First-principles data

Calculations on Ni2Cr2WMo [Imm2, #44] (periodic 1/1 multilayer) with PBEsol yield a formation energy of 0.02 eV atom⁻¹. With WC, we obtain for Sr2HgSn [P4/mmm] (remark: doubtful: it includes the strain energy of another functional's geometry) a formation energy of -0.70 eV atom⁻¹. With MS-B86bl, we obtain for Ta2RhAuCo2Cd2 [P-4m2] (1 + 1 superlattice) (remark: doubtful: it includes the strain energy of another functional's geometry) a formation energy of -0.04 eV atom⁻¹. Calculations on ReLaCs2N4 [I-4, #82] with HSE06 yield a formation energy of -0.58 eV atom⁻¹.